Simulation summary

compound, symmetry, case, method, result
FeIr4In3, P4/mmm, (001)-plane biaxial strain: -2.4%, hybrid DFT (HSE06), density of electronic states g(E) within roughly 0.2 eV on either side of the Fermi level 0.262 states/eV per atom; spin polarization around the Fermi energy -15.13 %; largest local spin magnetic moment μ_spin 3.732 Bohr magnetons
PtTa2Te6, P-1, -, N12-SX, density of electronic states g(E) within roughly 0.2 eV on either side of the Fermi level 0.314 states/eV per atom
VRh, Cmmm, (001)-plane biaxial strain: -3%, rSCAN, density of electronic states g(E) within roughly 0.2 eV on either side of the Fermi level 0.585 states/eV per atom; mean Fermi velocity ⟨vF⟩ 2.969 10⁵ m/s
SrYMg4Pd2, Amm2, -, hybrid DFT (HSE06), density of electronic states g(E) within roughly 0.2 eV on either side of the Fermi level 0.473 states/eV per atom